Computed values

compound, symmetry, functional, result
Cr4OTe3Cl4, Pmm2, rev-vdW-DF2, net spin moment 1.06 μ_B/atom
W4Se5Te3, P3m1, PET-MAD-S 1.6+D3(BJ) (machine-learned potential), E_f -0.39 eV atom⁻¹